DFT results

* V4MoAl in P4/mmm, no. 123, at 6 GPa: MACE-MPA-0 (machine-learned potential) frequency of the lowest Γ-point optical mode (negative values denote imaginary frequencies) 93.55 cm-1